YbNi4Cd (F-43m) (-2% (111) biaxial strain) was studied in r2SCAN, where its calculated band gap equals 0.0 eV.

CoSiN2 (P6_3/mmc) was studied in LDA, where its calculated band gap equals 0.0 eV.

V2Cu3Pd3 (C222) was studied in HSE06 (remark: not the ground state; doubtful), where its formation energy equals -0.3 eV per atom.

BeCd3Te3Se (R3m) was studied in HSE06, where its highest zone-centre vibration of the computed cell equals 410.1 cm⁻¹ and its energy of mixing from BeCd3Se4 and BeCd3Te4 in the P-43m structure equals 12.78 meV/atom.

Ni4Mg2In5Sn (P-42m) was studied in PET-OMat-S (machine-learned potential), where its shear modulus (Hill average) equals 32.70 GPa, its Young's modulus (Hill average) equals 85.13 GPa, its highest zone-centre vibration of the computed cell equals 231.7 cm⁻¹, its energy of mixing from Ni4Mg3In5 and Ni4In5Sn3 in the P-43m structure equals -3.193 meV/atom, its Poisson's ratio (Hill average) equals 0.302 and its longitudinal speed of sound in a polycrystal equals 4.113 km/s.

Within TASK, Li2YScI8 (C2/m) (remark: doubtful) is found to have a hole mass (harmonic mean over directions) of 1.224 m_e.

SrO (P4_2/mnm) was studied in PBEsol, where its lowest optical phonon at the zone centre (negative if imaginary) equals 45.64 cm⁻¹.

Y4ZrCu (P4/mmm) was studied in PBEsol, where its resistivity times mean free path, ρλ (in the basal plane) equals 12.27 10⁻¹⁶ Ω m², its resistivity times mean free path, ρλ (along c) equals 38.38 10⁻¹⁶ Ω m², its Poisson's ratio (Hill average) equals 0.267, its longitudinal speed of sound in a polycrystal equals 4.146 km/s, its transverse speed of sound in a polycrystal equals 2.338 km/s and its elastic Debye temperature equals 261.8 K.

Experiment gives unstrained AlN (wurtzite, P63mc) a density of 3.3 g/cm³ (298 K). Within r2SCAN, zincblende AlN (+1% (001) biaxial strain) is found to have a density of 3.240 g/cm³, a mean distance to the nearest neighbour of 1.897 Å, a shortest distance from Al to its first shell of neighbours of 1.897 Å, a longest distance from Al to its first shell of neighbours of 1.897 Å and a strain normal to the (001) plane of -1.083 %.

Within vdW-DF, Cd3Zn2Se4Te (Cm) is found to have a calculated band gap of 0.8 eV.

Ti4Ru3Al (P4/mmm) was studied in r2SCAN, where its resistivity at 300 K equals 61 μΩ cm.

Cd2MgS3 (P6_3mc) was studied in r2SCAN, where its density equals 3.901 g/cm³, its mean distance to the nearest neighbour equals 2.498 Å, its lattice constant a equals 4.117 Å, its lattice constant c equals 20.02 Å and its mean distance from the Mg site to its 4 nearest neighbours equals 2.474 Å.